We ran HSE06 on a gallium–nitrogen divacancy in wurtzite gallium nitride (P6$_{3}$mc) (charge +1, spin 1/2, about C1 symmetry, nucleus: N with 4 Ga at 1.95 Å, 2.98 Å from the atom with the most spin) and found that its a$_{iso}$(¹⁴N) is 4.29 MHz, its axial part b of the ¹⁴N hyperfine interaction (A∥ = a$_{iso}$ + 2b) is 2.15 MHz, its e²Qq/h (¹⁴N) is -0.12 MHz, its EFG asymmetry parameter η is 0.67, its local spin population from Voronoi analysis is 0.037 electrons and its net s-electron spin within the atom's projector augmented-wave sphere is 0.002 electrons. We ran r²SCAN on HSE06 geometries on a germanium atom occupying a silicon lattice site adjacent to interstitial oxygen in β-silicon nitride (P6$_{3}$/m) (charge -1, spin 1/2, about C1 symmetry, nucleus: N with 3 Si at 1.74 to 1.75 Å, 2.54 Å from the atom with the most spin) (remark: this charge is never the stable one; in a test radical the isotropic part was over 25% off the all-electron value) and found that its a$_{iso}$(¹⁴N) is 6.63 MHz and its axial part b of the ¹⁴N hyperfine interaction (A∥ = a$_{iso}$ + 2b) is 3.56 MHz. When a vacancy on the nitrogen sublattice in sinoite (disilicon dinitride oxide) (charge +2, spin 1/2, about C1 symmetry, nucleus: N with 3 Si at 1.69 to 1.74 Å, 1.69 Å from the atom with the most spin) is calculated with HSE06 (remark: this charge is never the stable one), the a$_{iso}$(¹⁴N) is 12.6 MHz, the axial part b of the ¹⁴N hyperfine interaction (A∥ = a$_{iso}$ + 2b) is 2.98 MHz, the e²Qq/h (¹⁴N) is -2.22 MHz, the EFG asymmetry parameter η is 0.26, the local spin population from Voronoi analysis is 0.054 electrons and the net s-electron spin within the atom's projector augmented-wave sphere is 0.005 electrons. When an oxygen atom occupying a nitrogen lattice site adjacent to a vacancy on the aluminum sublattice in wurtzite aluminum nitride (P6$_{3}$mc) (charge 0, spin 1, about Cs symmetry, nucleus: N with 3 Al at 1.87 to 1.88 Å, with the most spin, mean of 2 alike) is calculated with r²SCAN on HSE06 geometries (remark: in a test radical the isotropic part was over 25% off the all-electron value), the a$_{iso}$(¹⁴N) is 24.1 MHz and the axial part b of the ¹⁴N hyperfine interaction (A∥ = a$_{iso}$ + 2b) is 16.6 MHz.